DFT results

Formula; Space group; Functional; Remark; Energy relative to the composition-weighted average of BiSbO4 and BiTaO4 in their Cmmm forms [meV/atom]
Bi2TaSbO8; Immm, no. 71; MACE-MPA-0 (machine-learned potential); doubtful: the cell and its end members may not have kept one structure; 8.940